DFT results

| crystal | method | remark | result |
|---|---|---|---|
| silicon interstitial embedded in the layer of an unsupported 2H-MoTe2 monolayer | r2SCAN+rVV10 | not checked against measurements | formation energy when neutral (from diamond-structure Si) 1.13 eV |
| Cr_Se in free-standing monolayer 2H-MoSe2 | rev-vdW-DF2 | not checked against measurements | formation energy when neutral (from bcc Cr and solid Se) 4.08 eV |
| Nb_W defect in freestanding single-layer 2H-WS2 at +2% biaxial strain | r2SCAN+rVV10 | a lower bound, as the guest's own compounds aren't counted; not checked against measurements | E_f (q = 0, W-rich, μ_Nb = μ(bcc Nb)) -0.99 eV; E_f (q = 0, S-rich, μ_Nb = μ(bcc Nb)) -3.50 eV |
| an adatom of O on free-standing monolayer WSe2 (2H) under 4% biaxial tension | r2SCAN+rVV10 | the same atoms are lower as another defect; not checked against measurements | formation energy of the neutral defect relative to gas-phase O2 0.34 eV |
| Pd_Mo in free-standing monolayer 2H-MoS2 | HSE06 | a hybrid suits the metal reservoir poorly; a lower bound, as the guest's own compounds aren't counted; not checked against measurements | formation energy of the neutral defect, Mo-rich, relative to face-centred cubic Pd 5.36 eV; formation energy of the neutral defect, S-rich, relative to face-centred cubic Pd 2.44 eV |
| Ta_Hf in free-standing monolayer 1T-HfSe2 | rev-vdW-DF2 | a lower bound, as the guest's own compounds aren't counted; not checked against measurements | E_f (q = 0, Hf-rich, μ_Ta = μ(bcc Ta)) 2.11 eV; E_f (q = 0, Se-rich, μ_Ta = μ(bcc Ta)) -1.71 eV |
| O on B's site beside Cl on N's site in free-standing monolayer h-BN | r2SCAN+rVV10 | the same atoms are lower as another defect; depends on the cell's size; a lower bound, as the guest's own compounds aren't counted; not checked against measurements | neutral formation energy, B-rich, with O from O2 gas and Cl from Cl2 gas 4.40 eV; neutral formation energy, N-rich, with O from O2 gas and Cl from Cl2 gas 4.40 eV |
| N-for-S substitution in a freestanding monolayer of GaS | rev-vdW-DF2 | not checked against measurements | ΔH_f of the neutral defect from N2 gas and α-S 2.21 eV |
| B-for-Se substitution in a freestanding monolayer of InSe | HSE06 | not checked against measurements | formation energy when neutral (from α-B and solid Se) 4.73 eV |
| a vacancy of Se beside a vacancy of Se in free-standing monolayer PdSe2 (pentagonal) | rev-vdW-DF2 | not checked against measurements | charge-neutral formation energy relative to the elemental solid of Se 4.13 eV; E^f(q = 0) at the Se-rich limit 4.13 eV; E^f(q = 0) at the Pd-rich limit 3.75 eV |
| Nb_Zr substitutional defect in freestanding single-layer β-ZrNCl | r2SCAN+rVV10 | depends on the cell's size; not checked against measurements | formation energy when neutral (from bcc Nb and hcp Zr) 2.57 eV |
| Zr adatom on freestanding monolayer 1T-ZrSe2 | HSE06 | depends on the cell's size; not checked against measurements | E_f (q = 0) vs. hcp Zr 0.69 eV; E^f(q = 0) at the Zr-rich limit 0.69 eV; E^f(q = 0) at the Se-rich limit 5.39 eV |
| H_S in free-standing monolayer 1T-HfS2 | HSE06 | depends on the cell's size; not checked against measurements | ΔH_f of the neutral defect from H2 gas and α-S 2.87 eV |
| vacancy on an inner site of S in free-standing monolayer TiS3 | HSE06 | depends on the cell's size; the same atoms are lower as another defect; not checked against measurements | formation energy of the neutral defect relative to α-S 2.70 eV; E^f(q = 0) at the Ti-rich limit 1.20 eV; E^f(q = 0) at the S-rich limit 2.70 eV |
| Te on Se's site in free-standing monolayer GaSe | rev-vdW-DF2 | not checked against measurements | neutral formation energy referenced to solid Te and solid Se 0.57 eV |
| Sn on Si's site in free-standing monolayer MoSi2N4 | rev-vdW-DF2 | not checked against measurements | formation energy when neutral (from α-Sn and diamond-structure Si) 4.22 eV |